First-principles data

When a shorted capacitor of polar (Pca21) Hf0.5Zr0.5O2 (001) between Mo(110) electrodes (8 cation planes thick, ordered alloy, bcc Mo strained to fit the film, abrupt single-domain model, polarization counted from cubic fluorite, with 1/2 O added for each outermost cation at its top interface, polarized away from the top interface) is calculated with RPBE on r2SCAN+rVV10 geometries (remark: not checked against measurements), the shift of the top interface's electron barrier from the stoichiometric interface's is -0.20 eV.
When a polar Pca2_1 Hf0.5Zr0.5O2(111) slab between the (0001) faces of two ruthenium electrodes shorted together (6 cation planes thick, ordered alloy, hcp Ru strained to fit the film, abrupt single-domain model, polarization counted from cubic fluorite, with 1/4 O removed for each outermost cation at its top interface, polarized toward the top interface) is calculated with RPBE on r2SCAN+rVV10 geometries (remark: not checked against measurements), the shift of the top interface's electron barrier from the stoichiometric interface's is -0.14 eV.
When a polar Pca2_1 Hf0.5Zr0.5O2(001) slab between the (110) faces of two tungsten electrodes shorted together (8 cation planes thick, ordered alloy, bcc W strained to fit the film, abrupt single-domain model, polarization counted from cubic fluorite, with Ti in place of all the outermost cations at its top interface, polarized toward the top interface) is calculated with PBEsol on r2SCAN+rVV10 geometries (remark: not checked against measurements), the shift of the top interface's electron barrier from the stoichiometric interface's is 0.06 eV.